CoNi2Ga3 in P4/mmm, no. 123, at 4 GPa by HSE06 (remark: without LO-TO splitting) -> top optical phonon 247 cm-1
Ba2Ag5LaSe5S in Cm, no. 8, +1% biaxial strain in the (010) plane, other dimensions held by PBEsol (remark: without LO-TO splitting) -> top optical phonon 225 cm-1